DFT results

Crystal & Symmetry & Functional & E$_f$ [eV per atom] \\
\hline
La$_2$Ir$_3$PtAs$_4$ & #115 & DFT (r2SCAN) & -0.92 \\
BiSn3Te6 & P21/m & r2SCAN+rVV10 & -0.20 \\